Simulation summary

When ZrSiS (space group P4/nmm) is calculated with vdW-DF, the lowest optical phonon at the zone centre (negative if imaginary) is 119.0 cm⁻¹. When Ba3Nb2ZrO9 (space group P-3m1) is calculated with SevenNet-0 (machine-learned potential), the lowest optical phonon at the zone centre (negative if imaginary) is 83.20 cm⁻¹. When Ta2Pd (space group I4/mcm) is calculated with EAM (force field), the lowest optical phonon at the zone centre (negative if imaginary) is 54.62 cm⁻¹. We ran r2SCAN+D3(BJ) on MgGeO2 (space group I4mm) and found that its lowest optical phonon at the zone centre (negative if imaginary) is 157.3 cm⁻¹. We ran PET-OMat-S+D3(BJ) (machine-learned potential) on Sb8SeS5Te6 (space group Pm) and found that its lowest optical phonon at the zone centre (negative if imaginary) is 18.78 cm⁻¹. We ran rigid-ion Morse (force field) on CaGe4O9 (space group C2) and found that its lowest optical phonon at the zone centre (negative if imaginary) is 79.63 cm⁻¹. When Pb3HgTe4 (space group P4/mmm) is calculated with GFN1-xTB (tight binding), the lowest optical phonon at the zone centre (negative if imaginary) is 25.40 cm⁻¹. When Mo15Sn2Se19 (space group R-3c) (-2% biaxial strain in the (0001) plane) is calculated with r2SCAN, the lowest optical phonon at the zone centre (negative if imaginary) is -28.61 cm⁻¹. We ran PBEsol on MoPdSi (space group Pnma) and found that its lowest optical phonon at the zone centre (negative if imaginary) is 92.97 cm⁻¹. When C28H16S2 (space group P21/c) is calculated with rVV10, the lowest optical phonon at the zone centre (negative if imaginary) is 11.33 cm⁻¹. We ran r2SCAN+rVV10 on C14H24N2NiO15P4 (space group C2/c) (under 0.5 GPa) and found that its lowest optical phonon at the zone centre (negative if imaginary) is 48.39 cm⁻¹. We ran MACE-MPA-0 (machine-learned potential) on Na2BaNb2O7 (space group I4/mmm) and found that its lowest optical phonon at the zone centre (negative if imaginary) is -193.4 cm⁻¹. We ran PET-MAD-S 1.6 (machine-learned potential) on Ca2MgAg4Cd3 (space group P-4m2) and found that its lowest optical phonon at the zone centre (negative if imaginary) is 43.11 cm⁻¹. We ran r2SCAN on L10 NiFe (space group P4/mmm) and found that its lowest optical phonon at the zone centre (negative if imaginary) is 211.2 cm⁻¹. When Ce2IrRh5B2 (space group I4/mmm) is calculated with MACE-MPA-0 (machine-learned potential), the lowest optical phonon at the zone centre (negative if imaginary) is 75.75 cm⁻¹. We ran PBEsol on Ti5Cd3 (space group Cmmm) and found that its lowest optical phonon at the zone centre (negative if imaginary) is 83.00 cm⁻¹. When SrBi2PbO6 (space group R3) is calculated with SevenNet-0 (machine-learned potential), the lowest optical phonon at the zone centre (negative if imaginary) is 68.81 cm⁻¹. We ran HSE06 on Y3Tl (space group Pm-3m) ((111) in-plane biaxial strain of +1.5%, no out-of-plane cell relaxation) and found that its lowest optical phonon at the zone centre (negative if imaginary) is 72.56 cm⁻¹. When ReMoPAs3 (space group Cm) is calculated with PET-OMat-S (machine-learned potential), the lowest optical phonon at the zone centre (negative if imaginary) is 106.0 cm⁻¹. When Sr2LaTaO6 (space group R-3) is calculated with MACE-MPA-0 (machine-learned potential), the lowest optical phonon at the zone centre (negative if imaginary) is 72.63 cm⁻¹. In the lab, unstrained KCNS (Pbcm) shows a refractive index of 1.66 (at 589 nm). We ran PBEsol on KCNS (space group Pbcm) (+3% [100] uniaxial strain, lateral dimensions fixed) and found that its lowest optical phonon at the zone centre (negative if imaginary) is 57.86 cm⁻¹, its mean electronic relative permittivity is 2.895 and its long-wavelength refractive index (mean over directions) is 1.701. We ran PET-MAD-S 1.6 (machine-learned potential) on WGaI6 (space group F-43m) and found that its lowest optical phonon at the zone centre (negative if imaginary) is -72.91 cm⁻¹. We ran PBEsol on FeCoAl4O8 (space group F-43m) (remark: not the ground state) and found that its lowest optical phonon at the zone centre (negative if imaginary) is 189.4 cm⁻¹. When Pt3Mg (space group I4/mmm) is calculated with MACE-MPA-0 (machine-learned potential), the lowest optical phonon at the zone centre (negative if imaginary) is 76.38 cm⁻¹. When K3MnCl5 (space group I4/mcm) is calculated with HISS, the lowest optical phonon at the zone centre (negative if imaginary) is -46.60 cm⁻¹. We ran MACE-MPA-0 (machine-learned potential) on Co4Ni3Ag (space group P-4m2) and found that its lowest optical phonon at the zone centre (negative if imaginary) is 110.2 cm⁻¹. When C10H16N4O4 (space group P21/c) (under 3 GPa) is calculated with optPBE-vdW, the lowest optical phonon at the zone centre (negative if imaginary) is 21.18 cm⁻¹. We ran SevenNet-0 (machine-learned potential) on Tl2AlF6 (space group C2/m) (remark: doubtful: it relaxed to a cell whose proportions differ from the given one's by over 8%) and found that its lowest optical phonon at the zone centre (negative if imaginary) is 37.39 cm⁻¹. We ran MACE-MPA-0 (machine-learned potential) on KBa2O6Br (space group Fm-3m) and found that its lowest optical phonon at the zone centre (negative if imaginary) is 28.87 cm⁻¹. When MoCo5Si4 (space group P4/mmm) is calculated with PBEsol, the lowest optical phonon at the zone centre (negative if imaginary) is 79.30 cm⁻¹. We ran LDA on CdSnGePAs (space group P1) and found that its lowest optical phonon at the zone centre (negative if imaginary) is 33.11 cm⁻¹. When Ba2AlBi5 (space group I4mm) is calculated with PET-OMat-S (machine-learned potential), the lowest optical phonon at the zone centre (negative if imaginary) is 34.16 cm⁻¹.